Calculated properties

Rh<sub>8</sub>FeCo (space group #65) by MS-B86bl => density of states within about 0.4 eV of the Fermi level 1.172 states/eV per atom, spin polarisation near the Fermi level 4.06 %, largest spin moment on one atom 2.939 μB